1. Zn6WTeN8 (space group Pm): LAK volume per atom 13 Å3/atom